Simulation summary

| Formula | Symmetry | Theory | Remark | Result |
|---|---|---|---|---|
| rhombohedral ordered ThSb0.5P0.5(10-14) surface | #166 | DFT (PBEsol) | - | electron work function 3.31 eV |
| Ba4Pt | P2/m | r2SCAN meta-GGA | the magnetic order is undecided | magnetic moment per atom 0.08 Bohr magnetons per atom |